Simulation summary

Formula & Symmetry & Case & Method & Remark & Result \\
\hline
BaAl2ZrO6 & P21/c, No. 14 & at 10 GPa & r²SCAN+rVV10 & - & directional harmonic mean hole mass ⟨1/mh*⟩⁻¹ 1.490 m₀ \\
Al2GeS & I-42d, No. 122 & - & mBJ & doubtful & directional harmonic mean hole mass ⟨1/mh*⟩⁻¹ 0.641 m₀ \\
Cd3Zn2Se2Te3 & R3m & +6.75% shear strain between [1-100] and [0001] & r²SCAN & - & directional harmonic mean hole mass ⟨1/mh*⟩⁻¹ 0.332 m₀; strain energy 6.365 meV atom⁻¹; shearing stress 0.991 GPa \\
9R-barium germanate & R-3m, No. 166 & - & LDA & - & directional harmonic mean hole mass ⟨1/mh*⟩⁻¹ 1.726 m₀ \\
Sn2HfS4Se2 & C2/m, No. 12 & - & HSE06+D3(BJ) & doubtful & directional harmonic mean hole mass ⟨1/mh*⟩⁻¹ 0.381 m₀ \\
PbSrSbBr & R3m, No. 160 & - & LDA & - & directional harmonic mean hole mass ⟨1/mh*⟩⁻¹ 0.421 m₀ \\
Hf2SnSSe5 & P3m1 & +1% biaxial strain in the (0001) plane & rev-vdW-DF2 & - & directional harmonic mean hole mass ⟨1/mh*⟩⁻¹ 0.285 m₀; strain energy 1.995 meV atom⁻¹; average in-plane normal stress (+ tensile, − compressive) 1.316 GPa \\
ordered AlAs0.8P0.2 & I-4, No. 82 & - & PBEsol+D3(BJ) & - & directional harmonic mean hole mass ⟨1/mh*⟩⁻¹ 0.257 m₀ \\
SnHf2S2Se4 & P3m1, No. 156 & - & LDA & doubtful: the gap is so narrow that the bands may be inverted & directional harmonic mean hole mass ⟨1/mh*⟩⁻¹ 0.250 m₀ \\
K3NbSe2Te2 & Fmm2 & - & GGA-PBEsol & - & directional harmonic mean hole mass ⟨1/mh*⟩⁻¹ 0.705 m₀ \\
ordered Ge0.875Si0.125 & P-4m2, No. 115 & -2.4% biaxial strain in the (001) plane, other dimensions held & GGA-PBEsol & doubtful: the gap is so narrow that the bands may be inverted & directional harmonic mean hole mass ⟨1/mh*⟩⁻¹ 0.081 m₀ \\
ScInO3 & P63/mmc, No. 194 & - & r²SCAN & doubtful & directional harmonic mean hole mass ⟨1/mh*⟩⁻¹ 0.754 m₀ \\
SrAgAuSiTe3Se & P1, No. 1 & - & WC & - & directional harmonic mean hole mass ⟨1/mh*⟩⁻¹ 0.393 m₀ \\
ilmenite-type calcium stannate & - & +0.75% shear strain between [0001] and [1-100] & r²SCAN & doubtful & directional harmonic mean hole mass ⟨1/mh*⟩⁻¹ 2.250 m₀ \\
Sc3InGa2Al4P10 & C2 & - & GGA-PBEsol & - & directional harmonic mean hole mass ⟨1/mh*⟩⁻¹ 0.797 m₀ \\
BaAs2O6 & C2/c & -0.75% uniaxial strain along [001] & r²SCAN & - & directional harmonic mean hole mass ⟨1/mh*⟩⁻¹ 2.036 m₀; strain energy 0.397 meV atom⁻¹; σ_uniaxial (tensile > 0) -1.022 GPa \\
Pb4GaTaO8 & Cmmm, No. 65 & on the lattice of Ba4GaTaO8 & GGA-PBEsol & doubtful & directional harmonic mean hole mass ⟨1/mh*⟩⁻¹ 0.522 m₀ \\
K6H4ClF & C2/m & - & HSE & doubtful & directional harmonic mean hole mass ⟨1/mh*⟩⁻¹ 3.274 m₀ \\
C5H7I2N5 & Pnma, No. 62 & - & r²SCAN+D3(BJ)+SOC & doubtful & directional harmonic mean hole mass ⟨1/mh*⟩⁻¹ 4.217 m₀ \\
Ba3Ti2O7 & Imm2, No. 44 & - & r²SCAN & doubtful & directional harmonic mean hole mass ⟨1/mh*⟩⁻¹ 6.163 m₀ \\
AlLuO3 & R-3c & - & GGA-PBEsol & - & directional harmonic mean hole mass ⟨1/mh*⟩⁻¹ 0.950 m₀ \\
C2H18CdN2O12S2 & P-1, No. 2 & at 1 GPa & LDA & doubtful & directional harmonic mean hole mass ⟨1/mh*⟩⁻¹ 4.292 m₀ \\
Ba2ScBiHf2O9 & Cmmm, No. 65 & - & optB88-vdW & doubtful & directional harmonic mean hole mass ⟨1/mh*⟩⁻¹ 1.623 m₀ \\
vacancy-ordered double perovskite Rb2SeBr6 & Fm-3m, No. 225 & - & PBEsol+D3 & doubtful & directional harmonic mean hole mass ⟨1/mh*⟩⁻¹ 1.198 m₀ \\